hexagonal NbTaN2 [P-6m2], -0.5% (0001) biaxial strain / DFT-PBEsol / N(E) within ~0.4 eV of E_F 0.188 states/eV per atom